## SrCuGaSi2 in I-4m2, (100) surface, 4.3 Å film
HSEsol results
calculated electronic band gap: 0.00 eV

## Pb₇SeTe₆ in I4/mmm, neutral Pb vacancy (site 2 of 4), 28-atom simulation cell, with respect to the elemental phases
AM05 results
remark: doubtful: it includes the strain energy of another functional's geometry
E_f: 1.60 eV

## SnGeSi₄ in Pm, P dopant on a Si site (site 4 of 8), 1/16 substitution
DFT (LDA) results
remark: doubtful: it includes the strain energy of another functional's geometry
ΔE_sub: 0.31 eV

## (1 0 0)-oriented ScRu₄Sn₃ surface in I4/mmm, 11.2 Å thin film
DFT-PBEsol results
surface formation energy: 1.75 J m⁻²